DFT results

Formula; System; Functional; Remark; Adsorption energy (negative if bound) [eV]; Change in adsorption energy from the clean surface (positive if weaker) [eV]
further Cl atom added to Mo(110) with an existing Cl coverage of 7.1 atoms nm⁻²; 1.12 nm² surface supercell; optB88-vdW//rev-vdW-DF2; "the same calculation in rev-vdW-DF2 missed its lab check on clean surfaces; the layer rearranges into a higher form than its reference, and a lower one may exist"; -3.44; 0.93